Calculated properties

rev-vdW-DF2 run on AlB2N3 (Cmcm) (remark: doubtful) finished: hole eff. mass (directional harmonic avg.) = 1.090 m_e